When monoclinic Ba2SrPbSe4 (P2/m, monoclinic) (+1.5% (001) biaxial strain) is calculated with B3PW91, the calculated energy gap is 3.28 eV. When MgSc2CSb (P4/mmm) is calculated with SevenNet-0 (machine-learned potential), the second-order elastic constant C44 is 34.53 GPa, the ν_VRH is 0.325, the longitudinal sound velocity vl (polycrystalline) is 5.581 km/s, the polycrystalline shear wave velocity is 2.840 km/s and the θD^el is 360.1 K. We ran r2SCAN on tetragonal LaIrGeN (P4/nmm, tetragonal) and found that its ΔHf is -1.04 eV/atom. We ran r2SCAN on rhombohedral Sc2SnSb (R-3m, rhombohedral) and found that its volume per atom is 25.5 Å3/atom.